Calculated properties

Calculations on PbAl4O7 (Pmn21) with r²SCAN yield a nearest-neighbour Al–O distance of 1.71 angstrom and a nearest-neighbour Pb–O distance of 2.31 angstrom. Calculations on beryllium phosphinate (#92) with r2SCAN+rVV10 yield a Bader volume averaged over Be sites of 1.3 Å^3, a Bader volume averaged over H sites of 9.8 Å^3, a Bader volume averaged over P sites of 4.7 Å^3 and a Bader volume averaged over O sites of 17.2 Å^3.